[r2SCAN meta-GGA] zinc-blende InP [F-43m], Sn on In's site next to a vacancy of In, in its lowest form at each charge: charge-state -2 relaxation volume, Fermi level pinned to the valence band edge = -21.8 Å^3, relaxation volume of the defect with charge -2, electron chemical potential at the CBM = -49.2 Å^3, lower bound over defect orientations of the formation energy change per unit tensile biaxial strain in the (001) plane, charge -2, Fermi level at VBM = 78 meV/%, max. slope of formation energy vs. (001) biaxial tensile strain across orientational variants of the defect, q = -2, EF = VBM = 88 meV/%, strain derivative of the defect formation energy for uniaxial stress along [110] (tensile strain positive), charge state -2, EF at the VBM, minimum over defect orientations = 35 meV/%, formation energy change per unit tensile strain under [110] uniaxial stress, highest value over orientations, q = -2, EF at the valence band maximum = 44 meV/%
[r2SCAN meta-GGA] α-Al2O3 [R-3c], Ca on Al's site next to interstitial Cu, in its lowest form at each charge (remark: not checked against measurements): charge-state +1 relaxation volume, Fermi level pinned to the valence band edge = 23.6 Å^3, relaxation volume of the defect with charge +1, electron chemical potential at the CBM = 31.6 Å^3
[HSE06 hybrid DFT] zinc-blende GaP [F-43m], Nb on Ga's site, in its lowest form at each charge (remark: not checked against measurements): charge-state +1 relaxation volume, Fermi level pinned to the valence band edge = 8.4 Å^3, relaxation volume of the defect with charge +1, electron chemical potential at the CBM = 5.2 Å^3, lower bound over defect orientations of the formation energy change per unit tensile biaxial strain in the (001) plane, charge +1, Fermi level at VBM = -65 meV/%, max. slope of formation energy vs. (001) biaxial tensile strain across orientational variants of the defect, q = +1, EF = VBM = -29 meV/%, strain derivative of the defect formation energy for uniaxial stress along [110] (tensile strain positive), charge state +1, EF at the VBM, minimum over defect orientations = -32 meV/%, formation energy change per unit tensile strain under [110] uniaxial stress, highest value over orientations, q = +1, EF at the valence band maximum = -14 meV/%
[DD-r²SCAN] Si, pair made of interstitial Ni and In at a substitutional site (Ni_i–In_Si), in its lowest form at each charge: charge-state -1 relaxation volume, Fermi level pinned to the valence band edge = 14.5 Å^3, relaxation volume of the defect with charge -1, electron chemical potential at the CBM = 17.3 Å^3, strain derivative of the defect formation energy, dE_f/dε, for biaxial tension in the (001) plane, q = -1, EF at the VBM = -114 meV/%, strain derivative of the defect formation energy for uniaxial stress along [110] (tensile strain positive), charge state -1, EF at the VBM, minimum over defect orientations = -59 meV/%, formation energy change per unit tensile strain under [110] uniaxial stress, highest value over orientations, q = -1, EF at the valence band maximum = -47 meV/%
[HSE06 hybrid DFT] α-quartz SiO2 [P3221], C on O's site next to C on Si's site, in its lowest form at each charge (remark: not checked against measurements): charge-state +1 relaxation volume, Fermi level pinned to the valence band edge = -31.2 Å^3, relaxation volume of the defect with charge +1, electron chemical potential at the CBM = -14.4 Å^3
[DD-r²SCAN] MgO [Fm-3m], Al on Mg's site next to B on Mg's site, in its lowest form at each charge (remark: not checked against measurements): charge-state +2 relaxation volume, Fermi level pinned to the valence band edge = -0.5 Å^3, relaxation volume of the defect with charge +2, electron chemical potential at the CBM = 20.2 Å^3, lower bound over defect orientations of the formation energy change per unit tensile biaxial strain in the (001) plane, charge +2, Fermi level at VBM = 2 meV/%, max. slope of formation energy vs. (001) biaxial tensile strain across orientational variants of the defect, q = +2, EF = VBM = 20 meV/%, strain derivative of the defect formation energy for uniaxial stress along [110] (tensile strain positive), charge state +2, EF at the VBM, minimum over defect orientations = -26 meV/%, formation energy change per unit tensile strain under [110] uniaxial stress, highest value over orientations, q = +2, EF at the valence band maximum = 45 meV/%
[r2SCAN meta-GGA] 4H-SiC, pair made of interstitial F and Sc on the Si site (F_i–Sc_Si), in its lowest form at each charge (remark: not checked against measurements): charge-state +1 relaxation volume, Fermi level pinned to the valence band edge = 18.9 Å^3, relaxation volume of the defect with charge +1, electron chemical potential at the CBM = 19.3 Å^3, strain derivative of the defect formation energy, dE_f/dε, for biaxial tension in the (001) plane, q = +1, EF at the VBM = -437 meV/%, strain derivative of the defect formation energy for uniaxial stress along [100] (tensile strain positive), charge state +1, EF at the VBM, minimum over defect orientations = -179 meV/%, formation energy change per unit tensile strain under [100] uniaxial stress, highest value over orientations, q = +1, EF at the valence band maximum = -165 meV/%
[HSE06 hybrid DFT] AlN, pair made of interstitial H and Hf on the Al site (H_i–Hf_Al), in its lowest form at each charge (remark: not checked against measurements): V_rel (q = 0) = 10.9 Å^3, slope of the defect formation energy versus biaxial strain in the (001) plane (tensile positive) for charge state 0 = -225 meV/%, dE_f/dε for uniaxial stress ∥ [100] (ε > 0 in tension, q = 0, min. over orientations) = -90 meV/%, strain sensitivity of the defect formation energy under [100] uniaxial tensile stress, signed maximum over orientations (q = 0) = -59 meV/%
[r2SCAN meta-GGA] tetragonal rutile SnO2, pair made of Ga on the Sn site and F on the O site (GaSn–FO), in its lowest form at each charge (remark: not checked against measurements): V_rel (q = 0) = -4.2 Å^3, slope of the defect formation energy versus biaxial strain in the (001) plane (tensile positive) for charge state 0 = 52 meV/%, strain coefficient of the formation energy for uniaxial stress along [100], tension positive, charge state q = 0 = 10 meV/%
[HSE06 hybrid DFT] C [Fd-3m], Hf on C's site, in its lowest form at each charge: V_rel (q = 0) = 15.7 Å^3, slope of the defect formation energy versus biaxial strain in the (001) plane (tensile positive) for charge state 0 = -809 meV/%, dE_f/dε for uniaxial stress ∥ [110] (ε > 0 in tension, q = 0, min. over orientations) = -523 meV/%, strain sensitivity of the defect formation energy under [110] uniaxial tensile stress, signed maximum over orientations (q = 0) = -278 meV/%
[r2SCAN meta-GGA] monoclinic ZrO2, pair made of Ti on the Zr site and La on the Zr site (TiZr–LaZr), in its lowest form at each charge (remark: not checked against measurements): charge-state -1 relaxation volume, Fermi level pinned to the valence band edge = 11.6 Å^3, relaxation volume of the defect with charge -1, electron chemical potential at the CBM = 11.5 Å^3, strain derivative of the defect formation energy, dE_f/dε, for biaxial tension in the (001) plane, q = -1, EF at the VBM = -108 meV/%, linear coefficient of E_f(ε) for uniaxial stress in the [100] direction, ε > 0 in tension, charge state -1, εF at the VBM = -90 meV/%
[r2SCAN meta-GGA] Ag [Fm-3m], diffusion of interstitial N, at the highest saddle for diffusion in three dimensions, N next to 4 Ag (remark: rough, from a coarse k-mesh): defect relaxation volume = 11.0 Å^3
[DD-r²SCAN] β-Si3N4 [P63/m], pair made of P on the Si site and Hf on the Si site (PSi–HfSi), in its lowest form at each charge (remark: not checked against measurements): charge-state -3 relaxation volume, Fermi level pinned to the valence band edge = 14.8 Å^3, relaxation volume of the defect with charge -3, electron chemical potential at the CBM = 8.0 Å^3, strain derivative of the defect formation energy, dE_f/dε, for biaxial tension in the (001) plane, q = -3, EF at the VBM = -558 meV/%, strain derivative of the defect formation energy for uniaxial stress along [100] (tensile strain positive), charge state -3, EF at the VBM, minimum over defect orientations = -249 meV/%, formation energy change per unit tensile strain under [100] uniaxial stress, highest value over orientations, q = -3, EF at the valence band maximum = -74 meV/%
[RPBE] B1 ZrN, Hf on the Zr site (HfZr) (remark: not checked against measurements): defect relaxation volume = -0.6 Å^3, biaxial strain coefficient of the formation energy, (001) plane, tensile strain positive = 15 meV/%, strain coefficient of the formation energy for uniaxial stress along [100], tension positive = 6 meV/%
[r2SCAN meta-GGA] Mo5Si3 [I4/mcm], additional atom of molybdenum, having taken the site of one Si, which it pushed off: relaxation volume in a 192-site supercell = 22.5 Å^3, nearest defect atom–Si distance = 2.48 Å
[r2SCAN meta-GGA] ZrHfO4 [Pc], pair made of Sc on the Hf site and F on the O site (ScHf–FO), an ordered alloy, in its lowest form at each charge (remark: not checked against measurements): V_rel (q = 0) = 0.4 Å^3, slope of the defect formation energy versus biaxial strain in the (001) plane (tensile positive) for charge state 0 = 8 meV/%, strain coefficient of the formation energy for uniaxial stress along [100], tension positive, charge state q = 0 = 3 meV/%
[DD-r²SCAN] monoclinic HfO2 [P21/c], pair made of Sn on the Hf site and Ba on the Hf site (SnHf–BaHf), in its lowest form at each charge (remark: not checked against measurements): charge-state -1 relaxation volume, Fermi level pinned to the valence band edge = 19.7 Å^3, relaxation volume of the defect with charge -1, electron chemical potential at the CBM = 18.4 Å^3
[DD-r²SCAN] GaN, pair made of Mg on the Ga site and Cd on the Ga site (MgGa–CdGa), in its lowest form at each charge (remark: not checked against measurements): charge-state -1 relaxation volume, Fermi level pinned to the valence band edge = 11.8 Å^3, relaxation volume of the defect with charge -1, electron chemical potential at the CBM = 5.8 Å^3, strain derivative of the defect formation energy, dE_f/dε, for biaxial tension in the (001) plane, q = -1, EF at the VBM = -275 meV/%, linear coefficient of E_f(ε) for uniaxial stress in the [100] direction, ε > 0 in tension, charge state -1, εF at the VBM = -92 meV/%
[r2SCAN meta-GGA] rutile GeO2, vanadium on the Ge site, in its lowest form at each charge (remark: not checked against measurements): V_rel (q = 0) = 1.5 Å^3
[r2SCAN meta-GGA] AlTi [P4/mmm], diffusion of interstitial Cl, at the highest saddle for diffusion in three dimensions, Cl next to 3 Al and 3 Ti, host Al/Ti displaced off the lattice sites (remark: run without spin, though r2SCAN would give the crystal moments; rough, from a coarse k-mesh): defect relaxation volume = 23.6 Å^3
[DD-r²SCAN] beta-Ga2O3 [C2/m], pair made of a Ga vacancy and Ca on the Ga site (VGa–CaGa), in its lowest form at each charge (remark: not checked against measurements): charge-state -1 relaxation volume, Fermi level pinned to the valence band edge = 10.7 Å^3, relaxation volume of the defect with charge -1, electron chemical potential at the CBM = 3.6 Å^3
[HSE06 hybrid DFT] fluorite CaF2, interstitial O (O_i), in the lowest form on its migration path (remark: a rival form or path lies close; not checked against measurements): V_rel (q = 0) = 9.5 Å^3
[r2SCAN meta-GGA] RhAl [Pm-3m], interstitial He, another low site, He next to 1 Al, 1.05 Å from the nearest ideal Al site (remark: rough, from a coarse k-mesh): defect relaxation volume = 9.7 Å^3
[r2SCAN meta-GGA] Ti2N [P42/mnm], diffusion of interstitial S, at rest S takes a site of N and pushes that atom out, at the highest saddle for diffusion in three dimensions, S next to 6 Ti and 1 N, host N displaced off the lattice sites (remark: rough, from a coarse k-mesh): defect relaxation volume = 16.6 Å^3